| formula | symmetry | theory | remark | enthalpy of mixing ΔH_mix from the P4/nbm end members CrMoB and NiMoB [meV atom⁻¹] |
|---|---|---|---|---|
| B4CrMo4Ni3 | Aem2 | HISS | doubtful: it includes the strain energy of another functional's geometry | 4.820 |